First-principles data

Q: What does r2SCAN+D3(BJ) give for neutral Hf_Nb in trigonal HfNbS4 (#164) (supercell of 24 atoms)?
A: The average displacement of first-nearest-neighbor atoms away from the defect site is 0.027 Å and the maximum host-atom displacement is 0.028 Å.

Task: estimate the PBE result for a neutral S vacancy in Al2CS (R3m) (under -2% of biaxial strain in the (0001) plane (on the ordered crystal's own axes), 28-atom cell).
Answer: average displacement of first-nearest-neighbor atoms away from the defect site -0.207 Å and maximum host-atom displacement 0.259 Å

Task: estimate the PBE result for neutral Te_S (site 2 of 2) in rhombohedral Pb4S2SeTe (#160) (supercell of 32 atoms).
Answer: average displacement of first-nearest-neighbor atoms away from the defect site 0.142 Å and maximum host-atom displacement 0.179 Å

Task: estimate the PBE result for a neutral Ta-on-Y antisite in M'-YTaO4 (P2/c) (24-atom cell).
Answer: average displacement of first-nearest-neighbor atoms away from the defect site -0.046 Å and maximum host-atom displacement 0.342 Å